MoO(OH)Cl2* fragmentation step giving MoOCl2* + OH* on an Mo(110) slab by rev-vdW-DF2 (remark: this method missed its lab check; the saddle has no imaginary mode on a rigid slab; further bonds break past the saddle) => activation barrier from the adsorbed reactant 0.48 eV
elementary step CH3C(CH2)CH3* + * → CH3C(CH)CH3* + H* on Ru(10-11) by optB88-vdW//rev-vdW-DF2 (remark: the same calculation in rev-vdW-DF2 missed its lab check) => activation barrier from the adsorbed reactant 0.39 eV, energy of the transition state relative to the gas-phase reactant -1.09 eV
the reaction CCC* → C2* + C* on Rh(211) by r2SCAN+rVV10//rev-vdW-DF2 (remark: the same calculation in rev-vdW-DF2 missed its lab check; the slab's lower magnetic state isn't used) => activation barrier from the adsorbed reactant 1.04 eV
reaction (Cp)* → CHCHCHCHCH* on Si-terminated NiSi2(111) by RPBE//rev-vdW-DF2 => activation barrier from the adsorbed reactant 1.88 eV
elementary step CCHCHCHC* + * → CHCHCHC* + C* on Ir(111) by r2SCAN+rVV10//rev-vdW-DF2 (remark: the same calculation in rev-vdW-DF2 missed its lab check) => activation barrier from the adsorbed reactant 1.64 eV
elementary step CH3CO* + * → CH3C* + O* on Pt(111) by RPBE//rev-vdW-DF2 => activation barrier from the adsorbed reactant 2.26 eV
reaction Ir(acac)(CO)* → Ir(CO)* + acac* on Si-terminated IrSi(011) (axes b < a < c), acac: acetylacetonate by optB88-vdW//rev-vdW-DF2 (remark: the same calculation in rev-vdW-DF2 missed its lab check; the barrier may be far too high, as the path may not begin at the reactant's lowest pose) => activation barrier from the adsorbed reactant 1.39 eV
dissociation of adsorbed AlH2F into adsorbed AlH2 and F on the Al/Co-terminated CoAl(110) surface by RPBE//rev-vdW-DF2 => activation barrier from the adsorbed reactant 1.49 eV, energy of the transition state relative to the gas-phase reactant -1.45 eV
AlH(CH3)* → Al(CH3)* + H* on the Al-terminated RuAl(100) surface by RPBE//rev-vdW-DF2 => activation barrier from the adsorbed reactant 1.01 eV
surface reaction Mo(HF)N(ads) → MoN(ads) + HF(ads) on Mo/N-terminated β-Mo2N(001) by r2SCAN+rVV10//rev-vdW-DF2 (remark: the same calculation in rev-vdW-DF2 missed its lab check) => activation barrier from the adsorbed reactant 0.34 eV
CC(O)CC(CF2)O(ads) → CCCC(CF2)O(ads) + O(ads) on Al-terminated θ-phase CuAl2(001) by r2SCAN+rVV10//rev-vdW-DF2 (remark: the same calculation in rev-vdW-DF2 missed its lab check; the surface itself rearranges; only an estimate, as no saddle converged) => activation barrier from the adsorbed reactant 0.66 eV
reaction Ti(N(CH3)2)* → Ti(CH3NCH2)* + H* on Si-terminated TiSi(210) (axes b < c < a) by optB88-vdW//rev-vdW-DF2 (remark: the same calculation in rev-vdW-DF2 missed its lab check; the barrier may be too low, as DFT didn't follow the whole path) => activation barrier from the adsorbed reactant 0.84 eV
dissociation of adsorbed SiFI into adsorbed SiI and F on the Ni/Si-terminated NiSi(111) surface by RPBE//rev-vdW-DF2 (remark: the surface itself rearranges; an adsorbate has partly split) => activation barrier from the adsorbed reactant 0.76 eV
elementary step Ti(CH3)2Cl2* + * → Ti(CH3)Cl2* + CH3* on Al-terminated Al3Ti(110) by r2SCAN+rVV10//rev-vdW-DF2 (remark: the same calculation in rev-vdW-DF2 missed its lab check; the saddle has no imaginary mode on a rigid slab) => activation barrier from the adsorbed reactant 0.58 eV
Ta(CH3)3Cl2* → Ta(CH3)3Cl* + Cl* on the Al-terminated Al3Ta(110) surface by r2SCAN+rVV10//rev-vdW-DF2 (remark: the same calculation in rev-vdW-DF2 missed its lab check; an adsorbed state has a lower form, perhaps behind a barrier) => activation barrier from the adsorbed reactant 0.36 eV
the reaction SiHCl* → SiH* + Cl* on Cu(111) by RPBE//rev-vdW-DF2 => activation barrier from the adsorbed reactant 0.54 eV